Simulation summary

Formula; Symmetry; Functional; Bulk modulus B_0 [GPa]
Zn2AsBr; P-4m2, #115; PBEsol; 46
HfZnGa2; P4/mmm, #123; PBEsol; 116
LaCo4Al3; R-3m, #166; PBEsol; 117
GaBN2; Cm, #8; PBEsol; 257